Q: What does r2SCAN+rVV10 give for the etch step (*Si)2(*SiBr)SiBr + MeOH(g) → (*Si)2(*SiBr)Si(OCH3) + HBr(g) (MeOH replacing Br) on Si(100)-(2×1), with one Br on each dimer atom (1.18 nm² cell) (remark: its k-points omit Γ, so the gap may be too wide)?
A: The vacuum-referenced highest occupied eigenvalue of the slab prior to the step is -5.95 eV, the E_LUMO (slab, before reaction, vs. vacuum) is -4.47 eV, the slab HOMO energy vs. vacuum after reaction, with any gas-phase product removed is -5.72 eV and the vacuum-aligned lowest unoccupied level of the product slab, free of gaseous products is -4.24 eV.